DFT results

1. Ba2SrTi3O9 [Amm2, orthorhombic], (001) biaxial strain, ε = -1.5%: SevenNet-l3i5 (machine-learned potential) strain energy 5.750 meV per atom, average in-plane stress (σ_xx + σ_yy)/2 (tensile > 0) -4.774 GPa